HSEsol run on TiPt2CuAl2 (P2/m), (110) surface, 11.3 Å film (remark: doubtful: it includes the strain energy of another functional's geometry) finished: surface formation energy = 0.88 J/m2
DFT-r2SCAN run on ordered Sc0.2In0.8N(100) (I4/m, No. 87), 10.9 Å film finished: CBM depth below vacuum = 4.31 eV
AM05 run on FrKAg2Te2 (P-3m1, No. 164), point defect Bi_{Te}, 1 in 8 (remark: doubtful) finished: total magnetic moment per cell = 0.428 Bohr magnetons, max. atomic spin moment m_s = 0.085 Bohr magnetons
DFT (LDA) run on In3N2As (P3m1), Sn substituting for As (site 2 of 2), 1 in 6 (remark: doubtful) finished: total magnetic moment per cell = 0.000 Bohr magnetons, max. atomic spin moment m_s = 0.000 Bohr magnetons